{"compound": "second intermediate in the aqueous cleavage of the Si-O bond of SiH(OSiH3)2-OSiH3 (a cluster model of hydrogen silsesquioxane) by HF2⁻", "system": "3 further explicit waters, etchant at 1 mol/L, associative path; at this point: adduct", "method": "B3LYP-D4/C-PCM", "Si–O distance to the leaving group [angstrom]": 1.668, "Si–F bond distance (new bond) [angstrom]": 1.723, "angle θ between the newly formed bond and the bond to the leaving group (LG) [degrees]": 93}
{"compound": "the third transition state in the aqueous cleavage of the Si-O bond of Si(OH)3-OH by water (helped by H2SO4)", "system": "3 further explicit waters, etchant at 1 mol/L, its parts already together, associative path; at this point: Si-O breaks", "method": "B3LYP-D4/C-PCM", "Si–O distance to the leaving group [angstrom]": 2.252, "magnitude of the unstable-mode frequency [cm^-1]": 174}
{"compound": "first transition state in the aqueous cleavage of the Si-O bond of Si(CH3)(OH)2-OSiH3 (a cluster model of a low-k organosilicate) by water", "system": "no further explicit waters, etchant at 1 mol/L, associative path; at this point: Si-O forms", "method": "B3LYP-D4/C-PCM", "Si–O distance to the leaving group [angstrom]": 1.720, "magnitude of the unstable-mode frequency [cm^-1]": 127, "incipient Si–O bond length [angstrom]": 2.068, "angle θ between the incipient bond and the bond to the leaving group (LG) [degrees]": 78}
{"compound": "the first transition state in the aqueous cleavage of the Si-O bond of Si(OSiH3)(CH3)2-OSiH3 (a cluster model of a low-k organosilicate) by HF2⁻ with NH4⁺", "system": "3 further explicit waters, etchant at 1 mol/L, its parts already together, associative path; at this point: Si-F forms and H transfer", "method": "B3LYP-D4/C-PCM", "Si–O distance to the leaving group [angstrom]": 1.691, "magnitude of the unstable-mode frequency [cm^-1]": 86, "incipient Si–F bond length [angstrom]": 2.195, "angle θ between the incipient bond and the bond to the leaving group (LG) [degrees]": 81}
{"compound": "first intermediate in the aqueous cleavage of the Si-O bond of SiF-O at a bridgehead of the cage Si(OSiH2O)3SiH (a cluster model of SiO2) by HF with H3O⁺", "system": "3 further explicit waters, etchant at 1 mol/L, its parts already together, associative path; at this point: adduct", "method": "B3LYP-D4/C-PCM", "Si–O distance to the leaving group [angstrom]": 1.806}
{"compound": "second transition state in the aqueous cleavage of the Si-O bond of Si(OH)2-O in the ring Si(OH)2O(SiH2O)2 (a cluster model of strained SiO2) by OH⁻ with N(CH3)4⁺", "system": "3 further explicit waters, etchant at 1 mol/L, its parts already together, associative path; at this point: Si-O breaks", "method": "B3LYP-D4/C-PCM", "Si–O distance to the leaving group [angstrom]": 2.243, "magnitude of the unstable-mode frequency [cm^-1]": 197}
{"compound": "third transition state in the aqueous cleavage of the Si-O bond of Si(NH2)3-OSiH3 (a cluster model of silicon oxynitride) by HF2⁻ with NH4⁺", "system": "3 further explicit waters, etchant at 1 mol/L, its parts already together, associative path; at this point: Si-O forms and H transfer", "method": "B3LYP-D4/C-PCM", "Si–O distance to the leaving group [angstrom]": 1.681, "magnitude of the unstable-mode frequency [cm^-1]": 83, "incipient Si–O bond length [angstrom]": 2.655, "angle θ between the incipient bond and the bond to the leaving group (LG) [degrees]": 79}
{"compound": "first TS of the aqueous SiF3-OSiH3 + HF reaction (Si-O bond breaking, cluster model of SiO2)", "system": "no further explicit waters, etchant at 1 mol/L, associative path; at this point: Si-F forms and H transfer", "method": "B3LYP-D4/C-PCM", "Si–O distance to the leaving group [angstrom]": 1.688, "magnitude of the unstable-mode frequency [cm^-1]": 1090, "incipient Si–F bond length [angstrom]": 1.970, "angle θ between the incipient bond and the bond to the leaving group (LG) [degrees]": 72}